Simulation summary

tetragonal CoRhAl2 (P4/mmm, tetragonal) by GGA-PBEsol -> density 7.325 g/cm³, mean distance to the nearest neighbour 2.493 Å, lattice constant a 2.910 Å, lattice constant c 5.777 Å, mean distance from the Rh site to its 14 nearest neighbours 2.706 Å
orthorhombic ordered Ga0.5Al0.5N (Pmn21, orthorhombic) by HSE06@PBE -> computed smallest direct gap 4.282 eV
hexagonal MgNiAsCl (P-6m2, hexagonal) by PET-OMat-S (machine-learned potential) -> volume 22 Å³ per atom
Cr3Si-type Nb3Si, at p = 6 GPa by r²SCAN -> density of states within about 0.2 eV of the Fermi level 1.206 states/eV per atom